r²SCAN run on orthorhombic CrAlFeO4(001) surface (Imma) (remark: may be polar) finished: surface energy σ = 1.37 J/m^2
r²SCAN run on monoclinic FeTaO4 (iron(III) tantalate) (P2/c), (22-1) surface finished: surface energy σ = 0.93 J/m^2
r2SCAN+rVV10 run on Ni2GeSe (Pmma), (102) surface finished: surface energy σ = 0.92 J/m^2
r²SCAN run on triclinic WTiSc2N5H(110) surface (P1) finished: surface energy σ = 1.28 J/m^2